First-principles data

4H-carborundum, S dopant on a C site adjacent to a N dopant on a C site, 4H, charge +1, sites C[4 Si, 1.88–1.90 Å] and C[4 Si, 1.89 Å] by r2SCAN (remark: such values missed their lab check; the frozen core may make Si's shifts 10 to 20% too large) -> Si 2p EB(defective) − EB(pristine) in the initial-state picture for an atom 1.6 Å from the defect centre 0.34 eV, initial-state contribution to the Si 2p XPS binding-energy shift from the pristine crystal, averaged over 2 atoms 2.4 Å from the defect centre 0.84 eV, initial-state contribution to the Si 2p XPS binding-energy shift from the pristine crystal, averaged over 2 atoms 2.6 Å from the defect centre 0.95 eV, Si 2p EB(defective) − EB(pristine) in the initial-state picture for an atom 3.2 Å from the defect centre 0.52 eV, Si 2p EB(defective) − EB(pristine) in the initial-state picture for an atom 3.6 Å from the defect centre 0.92 eV, Si 2p EB(defective) − EB(pristine) in the initial-state picture for an atom 4.4 Å from the defect centre 0.28 eV